First-principles data

| crystal | space group | case | theory | lowest q = 0 optical phonon frequency ν_opt (minus sign if imaginary) [cm⁻¹] |
|---|---|---|---|---|
| hcp magnesium | No. 194 | +4.5% biaxial strain parallel to (10-10), zero out-of-plane strain | EAM (force field) | 98.99 |